DFT results

1. BaPb(CO$_{3}$)$_{2}$ (Pm), gap: HSE06, wavelength: 589, thickness: 500: r²SCAN+rVV10 calculated Kane energy parameter of the lowest vertical band-to-band transition 0.04 eV
2. CsGaSn$_{2}$S$_{6}$ (P1): r²SCAN+rVV10 density 3.87 g/cc, energy above the convex hull of competing phases 8 meV per atom, E$_{coh}$ 3.71 eV atom⁻¹
3. Cs2HgMnCl6 (Fm-3m): DFT-r2SCAN calculated smallest valence-to-conduction band separation at the same k-point 0.63 eV
4. KIrS2 (R-3m): r²SCAN+rVV10 ΔE$_{f}$ -0.88 eV atom⁻¹
5. HfZrBr$_{4}$ (P$\bar{6}$m2), gap: HSE06, wavelength: 589, thickness: 500: r²SCAN+rVV10 with independent particles and HSE06's gap, at long wavelengths index of refraction n(λ → ∞) at the independent-particle level 2.97, Δn(ω→0) in the IPA 0.860
6. Nb$_{2}$V$_{4}$BeAl (P4/mmm): DFT-r2SCAN largest local moment 1.93 μ_B, spontaneous magnetization 0.00 T, magnitude of the spin polarisation P at the Fermi energy 0.0 %, energy advantage of parallel spin alignment over the best alternative arrangement -250 meV per magnetic atom
7. TiTaN3 (Pnma): DFT-r2SCAN net spin moment 0.00 μ_B/atom
8. ScMn2Si2 (I4/mmm): DFT-r2SCAN volume 14.7 A^3/atom
9. Co2NiB3 (Cmcm): DFT-r2SCAN density 7.49 g/cc, energy above the convex hull of competing phases 15 meV per atom, E$_{coh}$ 5.71 eV atom⁻¹, density of states at the Fermi energy 0.38 per eV per atom
10. TiFeSb (F$\bar{4}$3m): DFT-r2SCAN largest local moment 2.04 μ_B, spontaneous magnetization 0.21 T, magnitude of the spin polarisation P at the Fermi energy 84 %
11. Sr$_{2}$SnWO$_{6}$ (P2$_{1}$), spin-restricted: r²SCAN+U volume 15.2 A^3/atom
12. CuMo2O7 (P21): DFT-r2SCAN (remark: the magnetic order is undecided) largest local moment 0.66 μ_B, spontaneous magnetization 0.10 T, energy advantage of parallel spin alignment over the best alternative arrangement 0.0 meV per magnetic atom
13. Be$_{2}$NbN$_{3}$ (Cc): DFT-r2SCAN energy above the convex hull of competing phases 20 meV per atom
14. ScTi2CuB5 (P-3m1, #164): DFT-r2SCAN ΔE$_{f}$ -0.86 eV atom⁻¹
15. NbReB (P$\bar{6}$2m): DFT-r2SCAN ΔE$_{f}$ -0.57 eV atom⁻¹
16. Rb$_{3}$MnFeSe$_{4}$ (Cmm2): DFT-r2SCAN largest local moment 3.94 μ_B, spontaneous magnetization 0.00 T, energy advantage of parallel spin alignment over the best alternative arrangement -408 meV per magnetic atom